First-principles data

BEEF-vdW gives a Si-on-Ga substitution (SiGa) in ordered YCu2Ga0.5Al1.5 (P-4m2) (1 of 4 replaced) (remark: doubtful: it includes the strain energy of another functional's geometry) a substitution energy of -0.13 eV.

DFT-r2SCAN predicts that a Sn-on-In substitution (SnIn) (site 1 of 2) in In3Te4 (R-3m) (1 of 12 replaced) (remark: doubtful) has a density of states within about 0.4 eV of the Fermi level of 0.213 states/eV per atom.

DFT-r2SCAN predicts that TiRh5Ga4 (P4/mmm) has a lattice constant a of 2.952 Å, a lattice constant c of 15.81 Å, a density of 10.14 g/cm³, a mean distance to the nearest neighbour of 2.596 Å and a shortest distance between two atoms of 2.575 Å.

r2SCAN+SOC gives an IrCu(110) slab (P4/nmm) (7.7 Å thick) a density of states within about 0.2 eV of the Fermi level of 1.014 states/eV per atom.

GAM predicts that a Zr3CoSi2(001) slab (Pnma) (10.3 Å thick) (remark: doubtful: it includes the strain energy of another functional's geometry) has a surface energy of 1.88 J/m2.

SOGGA gives Sr substituting for Ca in CaCo3Ga2 (P6/mmm) (1 in 6) a density of states within about 0.4 eV of the Fermi level of 1.110 states/eV per atom, a spin polarisation near the Fermi level of -54.77 %, a net spin moment of the cell of 13.36 μB and a largest spin moment on one atom of 0.828 μB.

optPBE-vdW predicts that CsKTi2O12I2 (C2) (remark: doubtful: it includes the strain energy of another functional's geometry) has an energy of mixing from CsTiO6I and KTiO6I in the P312 structure of 10.92 meV/atom.

DFT-PBEsol gives an O-on-N substitution (ON) (next to 2 Hf and 4 Zr) in Hf2Zr2N3 (P-1) (1 of 12 replaced) a substitution energy of -1.28 eV.